Calculated properties

amorphous SiCN:H with a hydrogen content of 21 at.% (simulation cell Si46N32C26H28), one Kr atom, at one cell's bottleneck, in a ring of 11 Si, 5 C and 6 N atoms, centred 1.73 Å from the nearest atom of the undisturbed glass, closest contact Kr to H 2.34 Å by PBE0-D3(BJ) on r2SCAN+rVV10 geometries (remark: not checked against measurements; the glass is a bond-switching model; counted from a lower form of the glass) -> barrier to diffusion (highest point of the easiest path through the glass, relative to the lowest site) 1.32 eV
amorphous Al2SiO5, one N2 molecule by r2SCAN+rVV10 (remark: not checked against measurements; a learned potential made the glass; in some cells a lower path may be missing, or counted from a lower form of the glass, or the top is approximate, as no saddle converged) -> barrier to diffusion (highest point of the easiest path through the glass, relative to the lowest site, median over 5 cells) 2.61 eV, barrier to diffusion with zero-point energy (highest point of the easiest path through the glass, relative to the lowest site, median over 5 cells) 2.63 eV